Within r²SCAN, Ni diffusion along the Σ5 (310)[001] symmetric tilt grain boundary in fcc Rh (remark: this method missed its lab check) is found to have a relative stability of substitutional Ni (energy above the lowest-energy Ni state there) of 0.00 eV and a ΔE of the Ni interstitial or interstitialcy vs. the most stable Ni configuration there of 0.37 eV.
A neutral S atom on Si's site in clean Si(001) 2×1 (surface supercell of 2.36 nm²) was studied in rev-vdW-DF2//r2SCAN+rVV10 (remark: r2SCAN+rVV10 missed its lab check; the reference's carrier lies at the surface, so it depends on that one's depth), where its segregation energy from the ninth to the top atomic layer, negative if favourable equals -2.89 eV and its energy of the atom in the second layer relative to the ninth layer equals -1.04 eV.
Within ωB97X-D3(BJ), the protolytic ligand substitution of AlH(CH3)2(g) with CH3CH(CH3)OH(g) that produces Al(CH3CH(CH3)O)(CH3)2(g) and releases H2(g) is found to have a d(Al–O) of the new bond in the first product of 1.70 Å, a Mayer bond order between the newly bonded Al and O atoms in the first product of 1.14, a q_Hirshfeld(Al) in product 1 of 0.61 e, a length of the hydrogen–hydrogen bond formed in the second reaction product of 0.76 Å and a Mayer bond order between the two newly bonded H atoms of the second product of 1.00.
inward diffusion of Cl at the Si-terminated C54-TiSi2(111) surface (axes a < b < c, 1.5 Cl atoms/nm², from its most stable site on the surface to that 2.15 to 4.3 Å deep) was studied in RPBE on rescaled rev-vdW-DF2 geometries (remark: not checked against measurements; the clean surface is partly reconstructed; the saddle leads to a state with a displaced host atom), where its effective barrier for the overall process, ZPE not included equals 5.15 eV.
Within r2SCAN+rVV10, CCTBA adsorbate on a pristine aluminum(111) surface (molecularly adsorbed at 0.91 per nm²) (remark: at best metastable, as a reacted form is lower in r2SCAN+rVV10) is found to have a deformation energy of the surface of 0.00 eV, an energy cost of distorting the adsorbate from its free geometry to its adsorbed geometry of 0.01 eV, a ΔE_int of the deformed adsorbate and slab of -0.72 eV and an E_c^nl contribution to E_ads of -0.58 eV.
Within DD-PBE0 on HSE06 geometries, C on O's site next to F on O's site in HfO2 in Pca21 (charge +2, spin 1/2, on the O site with 3 Hf at a mean 2.10 Å and the O site with 3 Hf at a mean 2.10 Å, about C1 symmetry, nucleus: F with 3 Hf at 2.15 to 2.43 Å, part of the defect, 2.76 Å from the atom with the most spin) (remark: the electron may be partly the host's own) is found to have an isotropic ¹⁹F hyperfine coupling constant of 60.8 MHz, an axial component b of the fluorine-19 hyperfine interaction (A∥ = a_iso + 2b) of 18.3 MHz and an atomic spin population (Voronoi partitioning) of 0.018 electrons.
hydrogen interstitial (H_i) in a-In-Hf-Zn-O with In:Hf:Zn = 3:1:2 (O–(2 In, 2 Zn) sites, mean value) was studied in r²SCAN (remark: a learned potential made the glass; not checked against measurements), where its site energy relative to the O-site mean in charge state +1 equals 0.02 eV.
Within PBEsol (partly with r2SCAN force constants) + T-matrix and Boltzmann transport, the Co(C) defect in β-silicon carbide (charge state +2, 1 unpaired electron, off-center Co, resembling a vacancy-interstitial pair, phonon-carrier scattering neglected) (remark: the same calculation in r2SCAN missed its lab check on dopants that give free carriers; the defect's scattering is probably a little low; leaves out scattering by the defect's spin or reorientation; may not be converged in the phonon mesh; rough, as it's largely extrapolated to long waves; from a small supercell, whose images affect the defect strongly; the force constants are rough; sensitive to a small gap between the defect's levels) is found to have a κ_L at 300 K with 1 × 10²¹ defects/cm³ of 54.5 W m⁻¹ K⁻¹.
atomic H adsorbed on Al-terminated θ-CuAl2(001) precovered with 10.9 H per nm² (A = 1.83 nm²) was studied in rev-vdW-DF2, where its minimum adsorbate–surface H–Al distance equals 1.60 Å.
Within r2SCAN+rVV10, rs-GaN with 16.7 cation% Be and 16.7 cation% Ti (unstressed, disorder represented by a single Ga32Be8Ti8N48 quasirandom cell) (remark: this method missed its lab check) is found to have a ΔE relative to wurtzite of 614.8 meV per formula unit.
The ligand transfer F* + Sn(CH3)4 → CH3* + SnF(CH3)3, which hands CH3 to a top Zn atom (originally bonded to 4 F and 1 O) on fluorinated (10-10) facet of wurtzite-phase ZnO carrying 11.9 F per square nanometre (cell area 1.34 nm²) was studied in rev-vdW-DF2//r2SCAN+rVV10 (remark: r2SCAN+rVV10 missed its lab check on barriers; the surface is metastable, as it has a lower form), where its intrinsic activation energy (relative to the adsorbed reactant) equals 0.77 eV, its energy of the transition state relative to the isolated reactants equals 0.40 eV and its reverse barrier height referenced to the adsorbed products equals 0.80 eV.
Within LAK with a full core hole on r2SCAN geometries, an O atom (neighbours Ga at 1.90 Å (which has 4 O), Ga at 1.91 Å (4 O), Zn at 1.97 Å (4 O), Zn at 2.14 Å (5 O)) in amorphous Ga-Zn oxide (Ga:Zn = 2:1) (defect-free, quenched sample 6, 1 eV broadening, energy scale calibrated to ZnO's measured peak) (remark: such values missed their lab check; a learned potential made the glass) is found to have an E_onset (O K-edge, σ = 0.25 Mb) of 533.18 eV, an O K-edge XAS centroid (528–548 eV) of 538.68 eV, an O K-edge XAS peak position (1st of 2 peaks) of 535.0 eV and an O K-edge NEXAFS peak energy (2nd peak out of 2) of 544.7 eV.
An O atom (bonded to 3 In and 1 Ga; 3.70 Å from the defect) at interstitial H (charge -1; as a hydroxyl; nearest metals In at 2.6 Å, In at 2.6 Å, In at 2.6 Å, Ga at 2.8 Å and In at 2.9 Å) in amorphous ternary oxide containing indium and gallium in a mole ratio of 2 to 1 was studied in r²SCAN (remark: such values missed their lab check; a learned potential made the glass; it may ionize in a larger cell; metals trap two of the electrons, and in HSE06 such forms are almost never as stable as charge +1), where its ¹⁷O quadrupolar coupling constant C_Q equals 2.75 MHz and its η_Q equals 0.52.
The H(i)-V(O) associate in zircon-type ZrSiO4 (charge -2, C1 symmetry, local vibrational mode: the only one, mainly a stretch of Zr-H) was studied in RPBE at r2SCAN's lattice, where its harmonic wavenumber for a supercell of 96 lattice sites with single-k-point sampling equals 1627 1/cm.
Within PBEsol, the band of the Al-O stretch of O bonded to two Al and Hf (one mode per cell) at the reacting site after the step O-H* + HfCl4 → O-HfCl3* + HCl on a-Al2O3 (7.2 OH/nm²) (simulation cell of 1.1 nm²) (remark: such values missed their lab check in r2SCAN+rVV10; one small patch, and a learned potential made the glass; other bonds also changed, which the equation doesn't show; the product may have lower forms) is found to have a harmonic normal-mode frequency of 666 1/cm.
The Ru(Ti) defect in rutile (titanium dioxide) (charge +3, spin 1/2, about Cs symmetry, nucleus: Ti with 6 O at 1.84 to 2.11 Å, 3.09 Å from the atom with the most spin, mean of 2 alike) was studied in HSE06, where its atomic spin population (Voronoi partitioning) equals 0.011 electrons, its l = 0 projected spin population in the atom's PAW sphere equals 0.002 electrons, its local p-channel spin population (PAW-sphere projection) equals 0.006 electrons and its N_d↑ − N_d↓ in the atom's PAW sphere equals 0.005 electrons.